Simulation summary

Task: estimate the r²SCAN result for CaPd2Ga (P63/mmc).
Answer: theoretical band gap E_g 0.00 eV

Task: estimate the DD-r2SCANH with spin-orbit coupling result for AuAsO4 (C2/c).
Answer: theoretical band gap E_g 4.72 eV

Q: What does HSE06 give for AgPtF6 (P-1)?
A: The theoretical band gap E_g is 1.73 eV.

Q: What does DD-r2SCANH with spin-orbit coupling give for Ge(TeO3)2 (P21/c)?
A: The theoretical band gap E_g is 6.69 eV.